Simulation summary

Calculations on Co1 Ir2 Ru3 in P$\bar{3}$m1, No. 164 with TM yield an average DOS within approximately ±0.4 eV of the Fermi level of 1.076 states/eV per atom, an electron spin polarization in an energy window around E$_{F}$ of -8.24 % and a largest atomic spin magnetic moment of 1.457 μB.